Calculated properties

optB88-vdW//rev-vdW-DF2 run on reaction Mo(N(CH3)2)4(g) + 8 O2(g) → Mo(s) + 8 CO2(g) + 12 H2(g) + 2 N2(g) (remark: this method missed its lab check, putting depositions too far uphill) finished: reaction energy from total electronic energies = -28.92 eV, free energy change of the reaction at 200 °C, 1 bar of each gas = -38.58 eV, free energy change of the reaction at 300 °C, 1 bar of each gas = -40.13 eV, free energy change of the reaction at 400 °C, 1 bar of each gas = -41.72 eV